Calculated properties

Sc<sub>2</sub>BeS<sub>4</sub> (#227) was studied in HSE06 hybrid DFT, where its theoretical lowest direct bandgap equals 1.43 eV.